DFT results

compound & space group & system & functional & remark & result \\
\hline
BN_ads on molybdenum (110) & - & - & r2SCAN+rVV10//rev-vdW-DF2 & the same calculation in rev-vdW-DF2 missed its lab check & formation energy relative to BH$_{3}$(g), NH$_{3}$(g) and H$_{2}$(g) -2.43 eV \\
a-In-Zn-O (cation ratio In:Zn = 1:1) & - & Zn atom (bonded to 4 O; 3.92 Å from the defect) at an O vacancy holding one H (charge +1; as H on metal; the missing O was bonded to 2 In and 1 Zn; nearest metals In at 2.0 Å, Zn at 2.1 Å, In at 2.2 Å, In at 3.1 Å and Zn at 3.7 Å) & DFT-r2SCAN & not checked against measurements; a learned potential made the glass; without the cell's charged background, about 0.2 eV higher per unit of positive charge; with the core hole its sign may differ & initial-state Zn 1s core-level shift (CLS) from the mean Zn binding energy in the defect-free film 0.43 eV; initial-state Zn 1s core-level binding energy shift relative to the same atom in the defect-free structure 0.05 eV \\
La in place of Hf paired with a vacancy of O at the 180° domain wall on (010) in polar orthorhombic (Pca21) Hf0.5Zr0.5O2 & - & with the tetragonal pattern kept and the polar layers in register, cations ordered in planes that alternate along c, charge +1, defect at (0, 0, 0) and (-0.25, -0.25, -0.25) of the non-polar parent's cell, 3-fold O site, one defect per 53 Å² of wall & r2SCAN on r2SCAN+rVV10 geometries & not checked against measurements; the defect's form is only metastable; uncorrected for its images' field, which can attract the wall; the defect changes its form as the wall passes & absolute energy difference between the two domains 0.291 eV \\
amorphous InGaZnO4 of low density (5.53 g/cm³) & - & O atom (bonded to 2 In, 1 Ga and 1 Zn at 1.88 to 2.35 Å), defect-free, quenched sample 7 & DFT-r2SCAN & such values missed their lab check; a learned potential made the glass & NQCC C_Q for ¹⁷O -2.60 MHz; quadrupolar asymmetry parameter η$_{Q}$ 0.75 \\
a-In–Ga–Zn–O with cation ratio In:Ga:Zn = 4:1:1 & - & 48 In atoms, sample 4, generated by quenching, no defect introduced & HSE06 on r2SCAN geometries & such values missed their lab check, which had only other elements; a learned potential made the glass & absolute indium-115 quadrupolar coupling C_Q averaged over all indium atoms 205 MHz; mean indium-115 quadrupolar coupling magnitude C_Q for the 18 atoms with 5 oxygen nearest neighbours 225 MHz; mean indium-115 quadrupolar coupling magnitude C_Q for the 28 atoms with 6 oxygen nearest neighbours 196 MHz \\
surface reaction Al(CH$_{3}$)* + H* = Al* + CH$_{4}$* on the Al/Ir-terminated (110) facet of IrAl & - & - & harmonic transition-state theory on r2SCAN+rVV10//rev-vdW-DF2 & the same calculation in rev-vdW-DF2 missed its lab check on barriers & log10 of the forward rate coefficient in s⁻¹ per surface site at 200 °C, for unit coverages of the reactants -9.6; log10 of the forward rate coefficient in s⁻¹ per surface site at 300 °C, for unit coverages of the reactants -5.8; log10 of the forward rate coefficient in s⁻¹ per surface site at 400 °C, for unit coverages of the reactants -3.2; log10(k$_{rev}$/s⁻¹) at 300 °C, per site at unit coverages 3.7 \\
LaPdCd2 & Cmcm & axes a < c < b & DFT-r2SCAN & - & a-axis lattice constant 4.331 angstrom; lattice parameter b 10.133 angstrom; unit-cell parameter c 8.474 angstrom \\
polar Pca2₁ phase of HfO$_{2}$ with 12.5 cat.% Gd and 12.5 cat.% Ta & - & fully relaxed, single Hf$_{24}$Gd$_{4}$Ta$_{4}$O$_{64}$ SQS & DFT (LDA) & not checked against measurements & tr(ε$_{∞}$)/3 5.25 \\
the gas-phase reaction MoO2Br2 + Si(CH3)(OSiH3)3 → MoO2(CH3)Br + SiBr(OSiH3)3 & - & second reactant: a molecular model of a methyl; surface modeled: a low-k organosilicate & PBE0-D3(BJ)//ωB97X-D3(BJ) (ωB97X-V for some structures) & not checked against measurements; another of the model's groups binds in the highest saddle, which may lie too low & activation enthalpy at 298 K relative to the separated reactants on the singlet surface 164.0 kJ/mol \\
bare NiSi(010), in the setting Pnma, whose b is the shortest axis & - & surface Ni atom (bonded to 4 Si, and to F of the adsorbate; 0.1 Å above the adsorbate-free surface's top heavy atom) beside intact adsorbed MoF6, coverage 0.89 per nm² & r2SCAN ΔSCF on r2SCAN+rVV10 geometries & its lab check passed, but had no case like this; the thin slab distorts; the surface is metastable, as it has a lower form; partly dissociated, with a bond stretched by over 18%; at best metastable, as a reacted form is lower & Ni 2p3/2 binding energy shift relative to the substrate peak -0.98 eV; initial-state term of ΔE$_{B}$(Ni 2p3/2) relative to the substrate line -0.92 eV; final-state term of ΔE$_{B}$(Ni 2p3/2) relative to the substrate peak -0.06 eV \\
elemental silicon & Fd$\bar{3}$m & interstitial Cl at the Lomer edge dislocation, Burgers vector 1/2⟨110⟩, line along ⟨110⟩, glide plane (001), core structure: 5/7 ring, one defect per 15.4 Å of line & dielectric-dependent r2SCAN hybrid on r2SCAN geometries & the same calculation in r2SCAN missed its lab check; the crystal between the cell's cores is strongly sheared & binding energy to the dislocation in charge state +1 (positive = attractive) 2.68 eV \\
gas-phase dissociative ionization e⁻ + nHexNH2 → CH3CH2CH2CH2CH2 + CH2NH2⁺ + 2 e⁻ & - & parent molecule: hexylamine & PBE0-D3(BJ)//ωB97X-D3(BJ) & - & thermochemical onset at 0 K 9.70 eV \\